Calculations on Cu2CdSiSeTe3 in Cm with r2SCAN meta-GGA yield a ΔEf of -0.28 eV atom⁻¹. Calculations on FrBe2BO3F2 in R32 (-2% biaxial strain in the (0001) plane) with r2SCAN meta-GGA yield a static dielectric constant of 5.0.